Simulation summary

MgMnSi (P4/nmm), (100) surface, 7.6 Å film by HSE06 (remark: doubtful) => work function 4.0 eV
TaRh2 (101) surface (I41/amd, #141), 7.6 Å thick film by PBEsol => density of states within about 0.2 eV of the Fermi level 0.725 states/eV per atom
α-AgVO3 (001) surface, 10.6 Å thick film by HSE06 => computed band gap 3.4 eV
Sr5Ge3 (I4/mcm), As substituting for Ge (9-fold site), 1 in 12 by HISS => density of states within about 0.4 eV of the Fermi level 0.182 states/eV per atom
Ta2IrNiSi4 (Pm, #6) by MACE-MPA-0 (machine-learned potential) (remark: doubtful: it relaxed to a cell whose proportions differ from the given one's by over 8%) => volume 15 Å³ per atom
Mg4Cu8Si4S4SbTe11 (Cm, #8) by HSE06 => computed widest gap near the Fermi level 1.464 eV, computed gap between filled and empty levels 0.000 eV
NaCuZrTe3 (001) surface (Pnma, #62), 5.4 Å thick film by HISS => electron affinity 3.9 eV
V4Pt5Au (P4/mmm, #123) by vdW-DF3-opt2 => density of states within about 0.2 eV of the Fermi level 0.711 states/eV per atom